Simulation summary

ZrO$_{2}$ glass, one triplet O2 molecule, at one cell's bottleneck, centred 0.95 Å from the nearest atom of the undisturbed glass, closest contact O to Zr 2.18 Å | PBE0-D3(BJ) on r2SCAN+rVV10 geometries (remark: not checked against measurements; a learned potential made the glass; bonds of the glass change; the search can miss sites where the gas takes an electron or reacts; for the intact gas, which may also react with the glass; the gas reacts beyond the saddle; a structure isn't fully relaxed; the gas is partly an ion, which semilocal DFT favours; some of the gas's spin passes to the glass; the top is approximate, as no saddle converged) | permeation energy barrier ΔE$_{perm}$ (top of the easiest pathway through the glass, with the free gas as zero): 3.75 eV | bottleneck energy of the easiest diffusion path through the glass, relative to the most stable site: 2.67 eV
the gas-phase protolysis Rh(EtCp)(chd) + N2H4 → Rh(NH2NH)(chd) + EtCpH, EtCpH: 1-ethylcyclopentadiene, chd: 1,3-cyclohexadiene | ωB97X-D3(BJ) | Δ$_{r}$S(298 K, 1 bar): 25.6 J/(mol K) | reaction zero-point energy change ΔE$_{ZPE}$: -3.1 kJ mol⁻¹
α-cristobalite SiO2(101) with 4.9 single silanols per nm², band of the antisymmetric deformation of CH3 bonded to O (6 modes per cell) at the reacting site before the step O-Hf(OMe)3* + H2S → O-Hf(OMe)2(SH)* + MeOH (earlier: Hf(OMe)4 monomer binds at O-H and loses OMe as MeOH), 1.6 nm² cell | DFT-PBEsol (remark: not checked against measurements; rough, from few k-points) | infrared band strength per cell, summed over the two in-plane axes: 20 km/mol
a-GaZnO (Ga:Zn = 1:5), O atom (bonded to 1 Ga and 2 Zn; to 1 Ga and 3 Zn without the defect; 2.85 Å from the defect) at an O vacancy holding two H (charge 0; as two H on metals; the missing O was bonded to 1 Ga and 3 Zn; nearest metals Ga at 1.8 Å, Zn at 2.0 Å, Zn at 2.7 Å, Zn at 2.8 Å and Zn at 3.1 Å) | LAK on r2SCAN geometries (remark: such values missed their lab check; a learned potential made the glass) | ¹⁷O quadrupolar coupling constant C_Q: 2.68 MHz
In-Ga-Zn oxide (amorphous, 2:1:3 metal atomic ratio), Zn atom (bonded to 4 O; 3.75 Å from the defect) at an O vacancy holding two H (charge +2; as one H on metal and a hydroxyl; the missing O was bonded to 2 In and 2 Zn; nearest metals In at 2.1 Å, In at 2.2 Å, Zn at 2.6 Å, Zn at 3.1 Å and Zn at 3.2 Å) | LAK on r2SCAN geometries (remark: such values missed their lab check; a learned potential made the glass) | ⁶⁷Zn quadrupolar coupling constant C_Q: -27.3 MHz
amorphous In-Ga-Zn oxide (In:Ga:Zn = 1:4:1), O atom (bonded to 1 In and 2 Ga; 3.85 Å from the defect) at interstitial H (charge -1; as a hydroxyl; nearest metals Zn at 2.3 Å, Ga at 2.3 Å, In at 2.5 Å, Ga at 2.8 Å and Ga at 3.0 Å) | DFT-r2SCAN (remark: such values missed their lab check; a learned potential made the glass; metals trap two of the electrons, and in HSE06 such forms are almost never as stable as charge +1) | ¹⁷O quadrupolar coupling constant C_Q: 5.72 MHz | EFG asymmetry parameter η: 0.41
In-Ga-Zn oxide (amorphous, 4:1:1 metal atomic ratio), nearest metal to an H on metal at an O vacancy holding two H (charge +2) | HSE06 ΔSCF on r2SCAN geometries (remark: not checked against measurements; a learned potential made the glass; without the cell's charged background, about 0.2 eV higher per unit of positive charge; some sites aren't minima in HSE06; some sites include a lasting rearrangement of the glass) | In 3d core-level shift (CLS) averaged over 6 In sites and referenced to the mean In binding energy in the defect-free film: 0.23 eV | In 3d BE shift vs. the defect-free film's In mean (lowest of 6 In sites): -0.03 eV | maximum ΔE$_{B}$(In 3d) over 6 In-occupied sites, referenced to the mean for In in the defect-free film: 0.48 eV | In 3d core-level binding energy shift relative to the In average in the defect-free film, averaged over the 3 sites bonded to 4 O and 1 H: 0.32 eV | In 3d core-level binding energy shift relative to the In average in the defect-free film, averaged over the 3 sites bonded to 5 O and 1 H: 0.14 eV
atomic H adsorbed on Al/Sc-terminated Al3Sc(111) precovered with 2.5 acac per nm², 2.03 nm² cell, acac: acetylacetonate | RPBE//rev-vdW-DF2 (remark: the same calculation in rev-vdW-DF2 missed its lab check on clean surfaces; the clean surface's cell may differ in width) | change in adsorption energy relative to the clean surface (positive = weaker binding): 0.14 eV
AlAs, carbon-hydrogen pair (C$_{As}$–H$_{i}$), charge -2, atom: As with 4 Al at 2.44 to 2.74 Å, 3.8 Å from the defect | r2SCAN ΔSCF (remark: such values missed their lab check; one k-point can split like atoms by about 0.3 eV) | As 3d binding energy shift with respect to the pristine bulk: -0.88 eV | initial-state contribution to the As 3d core-level shift relative to the perfect crystal: -0.83 eV | screening contribution to the As 3d binding-energy shift with respect to the pristine crystal: -0.05 eV
the reactant complex of the gas-phase protolysis ZrF4 + (CH3)3CNH2 → Zr((CH3)3CNH)F3 + HF, singlet | ωB97X-D3(BJ) | interatomic distance R(Zr-F) for the bond cleaved during the reaction: 1.93 angstrom | Mayer bond order (MBO) of the Zr–F bond cleaved during the reaction: 0.86 | interatomic distance R(H-N) for the bond cleaved during the reaction: 1.02 angstrom | Mayer bond order (MBO) of the H–N bond cleaved during the reaction: 0.95 | Zr-N bond distance (bond that forms during the reaction): 2.44 angstrom | Mayer bond order of the Zr–N bond formed in the reaction: 0.31
IrAl in Pm$\bar{3}$m, no. 221, neutral iridium vacancy | PBEsol on r2SCAN geometries (remark: not checked against measurements) | E$_{f}$ (bulk Ir reference): 0.62 eV
the reaction CH3CH2OH* → CH3CHOH* + H* on Rh(111) precovered with 1.3 hfac per nm², 1.57 nm² cell, hfac: hexafluoroacetylacetonate | harmonic transition-state theory on optB88-vdW//rev-vdW-DF2 (remark: the same calculation in rev-vdW-DF2 missed its lab check on clean surfaces' barriers; any barrier to entering the layer is left out) | log10 of the reactive sticking probability at 300 °C, assuming no blocking by the layer: -0.4
a-InGaZnO$_{4}$ surface at a coverage of 6.9 OH/nm², band of the Al-O stretch of OH bonded to Al and In (mixed with the Al-O stretch of O bonded to Al and two Zn; one mode per cell) at the reacting site after the step O-H* + O-AlCl2* → (O)2AlCl* + HCl (earlier: AlCl3 monomer binds at O-H and loses Cl as HCl), 1.2 nm² cell | r2SCAN+rVV10 (remark: such values missed their lab check in r2SCAN+rVV10; one small patch, and a learned potential made the glass; other bonds also changed, which the equation doesn't show; the product may have lower forms) | band position (harmonic approximation): 710 cm⁻¹ | ω$_{harm}$ (D in place of H): 705 cm⁻¹
In-Ga-Zn oxide (amorphous, 1:3:6 metal atomic ratio), Ga atom (bonded to 4 O at 1.82 to 1.95 Å), defect-free, quenched sample 8 | HSE06 on r2SCAN geometries (remark: such values missed their lab check; a learned potential made the glass) | ⁷¹Ga QCC (C_Q): 20.7 MHz
HfO$_{2}$ in Pca2$_{1}$, no. 29, substitutional carbon on the oxygen site, on the O site with 4 Hf neighbours at a mean 2.18 Å, net spin 0 μB at charge +4 and 1 μB at charge +3, in a metastable form at charge +4 | r2SCAN + one-dimensional multiphonon theory with HSE06 coupling (remark: it has rearranged away from the named sites; from an extrapolated curve; other routes probably dominate; such values missed their lab check badly, and real capture can be far faster) | direct MPE electron capture cross section at 300 K (initial charge +4): 8.8e-22 cm²
surface reaction Co(CH$_{2}$CHCH$_{2}$)(CO)$_{3}$(ads) → Co(CO)$_{3}$(ads) + CH$_{2}$CHCH$_{2}$(ads) on Co/Si-terminated CoSi(100) with preadsorbed Si at a coverage of 14.1 nm⁻², 1.56 nm² cell | r2SCAN+rVV10//rev-vdW-DF2 (remark: the same calculation in rev-vdW-DF2 missed its lab check on clean surfaces' barriers; the barrier may be far too high, as the path may not begin at the reactant's lowest pose; the surface itself rearranges; the energy of spin polarization is rev-vdW-DF2's; DFT didn't follow the whole path; the slab's lower magnetic state isn't used; it binds differently on the clean surface) | E$_{TS}$(covered) − E$_{TS}$(clean), both relative to the gas phase: 1.28 eV
reaction Pt(MeCp)(CH3)3(g) + 3/8 CH3OH(g) → Pt(s) + cyclo[C(CH2)CHCHCHCH](g) + 3/2 C2H2(g) + 3/8 CO(g) + 17/4 H2(g) | optB88-vdW//rev-vdW-DF2 (remark: this method missed its lab check, putting depositions too far uphill) | reaction energy (electronic): 5.22 eV | ΔG at 200 °C with each gas at 1 bar: 0.72 eV | ΔG at 300 °C with each gas at 1 bar: -0.01 eV | ΔG at 400 °C with each gas at 1 bar: -0.76 eV
a free-standing (-111) film of 6 cation layers cut from monoclinic (P21/c) Hf0.5Zr0.5O2, Hf and Zr in alternate planes, with 2 H2O taken up on each face, doped with 1 Sr for Hf and 1 O vacancy per 44 Å² cell, dopants in the outermost cation layer at the face with the higher vacuum level before doping | r2SCAN+rVV10 (remark: not checked against measurements; sensitive to the arrangement of H; the k-mesh can miss a band edge) | IP (face with the higher vacuum level prior to doping): 5.79 eV | ionization potential, face with the lower vacuum level before doping: 6.51 eV | χ at the face whose vacuum level was higher before doping: 1.49 eV | χ at the face whose vacuum level was lower before doping: 2.21 eV | calculated bandgap energy (counting any surface states): 4.30 eV
MgO in Fm-3m, Cd on Mg's site, charge +1, spin 1/2, about D2h symmetry, nucleus: O with 5 Mg at 2.09 to 2.15 Å and 1 Cd at 2.17 Å, 3.04 Å from the atom with the most spin, mean of 2 alike | DFT-HSE06 | isotropic part of the ¹⁷O hyperfine tensor: -19.8 MHz | anisotropic part b of the ¹⁷O hyperfine interaction (A∥ = a$_{iso}$ + 2b): -26.7 MHz | eQV_zz/h at the ¹⁷O nucleus: -4.38 MHz | EFG asymmetry parameter η: 0.00 | local spin population from Voronoi analysis: 0.159 electrons | N$_{s}$↑ − N$_{s}$↓ in the atom's PAW sphere: 0.004 electrons
3C-SiC in F-43m, Mg on C's site, charge +1, 1 unpaired electron, Mg relaxed off the site, like an interstitial beside a vacancy | DFT-HSE06 (remark: rough, as its electronic state depends on the k-points) | minimum magnesium–carbon separation within the combined coordination environment of Mg and its starting site: 2.09 angstrom | Mg–C bond-stretching force constant (closest C atom among the neighbours of Mg and of its original site): 6.0 eV/Å² | length of each of the 2nd through 3rd shortest Mg–C contacts, counting neighbors of Mg and of its unrelaxed position: 2.13 angstrom | Mg–C stretching force constant for the 2nd to 3rd nearest C atoms among the neighbors of Mg and of its initial site: 4.6 eV/Å² | d(Mg–Si) for the 3 closest Si neighboring Mg or its starting site: 2.27 angstrom | spring constant for stretching between magnesium and each of the 3 closest silicon atoms adjacent to it or to its initial position: 11.5 eV/Å²
clean W(110), C atom (in C5H13O2Si; bonded to 3 H and C) of reacted Si(nPr)(OMe)3 (split into C5H13O2Si (on W) and CH3O (on W)), coverage 0.67 per nm² | RPBE ΔSCF on r2SCAN+rVV10 geometries (remark: its lab check passed, but had no case like this; other products may be lower; the hole is probably overscreened in this small cell; a charge-transfer final state, so the main line may lie higher) | C 1s binding energy (referenced to the Fermi level, calibrated to one measured line): 285.46 eV
chd adsorbed on Ru(0001) precovered with 0.6 cymene per nm², 1.59 nm² cell, chd: 1,3-cyclohexadiene, cymene: p-cymene | RPBE//rev-vdW-DF2 (remark: the same calculation in rev-vdW-DF2 missed its lab check on clean surfaces) | adsorption energy E$_{ads}$ (negative = bound): -0.35 eV
Si in Fd-3m, interstitial Hf at the perfect 60° dislocation, Burgers vector 1/2⟨110⟩, line along ⟨110⟩, glide plane (111), core structure: glide set, with a 5/7 ring and its core atoms paired along the line, one defect per 15.4 Å of line | DFT-r2SCAN (remark: not checked against measurements) | (+1/0) transition level above the bulk valence band maximum for the defect in bulk material: 0.63 eV | (0/-1) transition level above the bulk valence band maximum for the defect in bulk material: 0.72 eV
reaction Al(N(CH3)2)2(dmap)* → Al(N(CH3)2)(dmap)* + N(CH3)2* on Al-terminated NiAl(100), dmap: 1-dimethylamino-2-propoxide | rev-vdW-DF2 (remark: this method puts whole depositions too far uphill) | reaction energy at infinite separation of the adsorbed species: -0.51 eV